{"compound": "Al4AsP3", "space_group": "Pmm2", "method": "DFT-LDA", "conduction-band effective mass [m_0]": 0.30}
{"compound": "ordered HfZr0.5Ti0.5N", "space_group": "Amm2", "method": "HISS", "volume per atom [Å³ per atom]": 14.6}
{"compound": "Sr3Lu4O9", "space_group": "R3", "method": "DFT (PBEsol)", "computed smallest direct gap [eV]": 3.229}
{"compound": "PbZrO3 (PZO)", "space_group": "P2_1/m", "system": "pressure: 16 GPa", "method": "r2SCAN meta-GGA", "remark": "without LO-TO splitting", "top zone-centre optical mode [cm-1]": 703}